Simulation summary

1. orthorhombic lutetium scandium aluminum oxide LuScAl2O6 (Pmc21): DD-r2SCANH with spin-orbit coupling calculated bandgap 7.5 eV
2. cubic AlN (F-43m): the RPA on the bulk modulus (on r2SCAN's orbitals) bulk modulus in the random-phase approximation 207 GPa [measured: AlN (wurtzite, P63mc): bulk modulus 210 GPa (derived from measured elastic constants)]
3. cubic cesium lithium arsenide Cs7Li5As28 (Fd-3m): DFT-HSE06 calculated min. direct gap 1.85 eV, ρ 3.06 g/cm3
4. orthorhombic Ca6La4Fe4Nb4As3PN12S2 (Amm2): DFT-PBEsol V/N 16 Å³/atom
5. rhombohedral iron vanadium oxide Fe4V3O12 (R-3): r2SCAN+U magnetization M 0.0 Bohr magnetons per atom
6. LiSiB6 (Cmce): DFT-r2SCAN bulk modulus 169 GPa
7. MnCoIr2 (P4/mmm): DFT-r2SCAN (remark: the magnetic order is undecided) largest atomic magnetic moment 3.46 μ_B, magnetisation μ0M 0.48 T, magnitude of the spin polarization at the Fermi level 20 %, E(lowest non-FM order) − E(FM) -213 meV per magnetic atom
8. Nb5N2 (C2/c): DFT-r2SCAN enthalpy of formation -0.9 eV per atom
9. hexagonal Ti3SiN2 (P63/mmc): DFT-r2SCAN shear modulus G 138 GPa, modulus of elasticity 342 GPa
10. FeGa2 (P4/mmm): DFT-r2SCAN magnetization M 0.8 Bohr magnetons per atom
11. monoclinic TiRuTeO7 (P21): r2SCAN+rVV10 largest atomic magnetic moment 0.87 μ_B, magnetisation μ0M 0.00 T
12. triclinic In2Ge2Te5 (P1): r2SCAN+rVV10 enthalpy of formation -0.2 eV per atom